Computed values

Hf3S2Se3Te [P3m1, No. 156]
functional: r2SCAN-L
remark: doubtful: it includes the strain energy of another functional's geometry
formation energy: -1.5 eV atom⁻¹

Cs2P2SO5 [Imm2, No. 44], -2% biaxial strain in the (001) plane
functional: LDA
ΔE vs. the undeformed cell: 2.351 meV/atom
mean biaxial stress (tension positive): -0.892 GPa

lanthanum silver tungsten oxide LaAgW2O8 [I-4, No. 82]
functional: HSE06
cell volume per atom: 14 Å^3/atom

In6P2As3Sb [Pmm2, No. 25]
functional: r2SCAN
cell volume per atom: 29 Å^3/atom

Ca2SbPtN2 [Pmmm]
functional: r2SCAN
calculated VBM–CBM gap: 0.0 eV

bridgmanite (MgSiO3) [Pnma, No. 62]
functional: DD-r2SCANH
calculated minimum direct band gap: 10.04 eV
experiment: MgSiO3 (enstatite, Pbca): band gap 8.8 eV (300 K, normal-incidence specular reflectance)

scandium lanthanum aluminum silicide ScLaAl2Si2 [P-3m1, No. 164]
functional: PET-OMAD-S (machine-learned potential)
B0: 80 GPa

Sc3As2S [P-3m1], +3.6% biaxial strain in the (0001) plane
functional: LDA
cell volume per atom: 19 Å^3/atom

ordered In0.2Al0.8P0.4As0.6 [R3m, No. 160]
functional: HISS
calculated minimum direct band gap: 2.361 eV

mercury hafnium fluoride HgHfF6 [Fm-3m, No. 225]
functional: DD-r2SCANH
calculated VBM–CBM gap: 9.0 eV

lanthanum niobium sulfide LaNbS4 [I41/a, No. 88]
functional: evGW@r2SCAN
calculated minimum direct band gap: 2.886 eV

ordered Ga0.75Al0.25As0.5Sb0.5 [R3m, No. 160]
functional: LDA
cell volume per atom: 25 Å^3/atom

potassium barium tin iodide K2BaSnI6 [R3, No. 146]
functional: PBEsol
remark: doubtful
orientationally averaged effective hole mass (harmonic average): 1.617 mₑ

intermetallic Mg4LaCd [P4/mmm, No. 123]
functional: HSE06
remark: doubtful
D(E) averaged from about 0.2 eV below to about 0.2 eV above EF: 0.409 states/eV per atom

AuTaO3 [R-3c]
functional: N12
θD from elastic constants: 368.4 K

ordered InP0.125As0.875 [R3m, No. 160]
functional: PBEsol
remark: without LO-TO splitting
highest Γ-point phonon frequency: 309 cm^-1

zirconium vanadium carbide ZrV2C [Cmcm, No. 63]
functional: PET-OMat-S (machine-learned potential)
remark: without LO-TO splitting
highest Γ-point phonon frequency: 502 cm^-1

strontium tin fluoride SrSnF6 [R-3, No. 148]
functional: PBEsol
formation energy: -3.0 eV atom⁻¹

CaMgZn2Ga [I-4m2]
functional: rVV10
D(E) averaged from about 0.2 eV below to about 0.2 eV above EF: 0.511 states/eV per atom

barium calcium beryllium antimonide BaCaBeSb2 [Cmc21, No. 36]
functional: N12
remark: without LO-TO splitting
highest Γ-point phonon frequency: 377 cm^-1

In2Au2Pd [P-3m1]
functional: MACE-MPA-0 (machine-learned potential)
remark: without LO-TO splitting
highest Γ-point phonon frequency: 137 cm^-1

vanadium boride V2B3 [Cmcm, No. 63], -1% biaxial strain in the (001) plane
functional: MACE-MPA-0 (machine-learned potential)
ΔE vs. the undeformed cell: 4.021 meV/atom
mean biaxial stress (tension positive): -7.852 GPa

In3Al2P4Bi [R3m, No. 160]
functional: PET-MAD-S 1.6 (machine-learned potential)
B0: 62 GPa

Li2LuBiTe4 [P2/m]
functional: PBEsol
vt (polycrystal): 1.780 km/s
θD from elastic constants: 194.4 K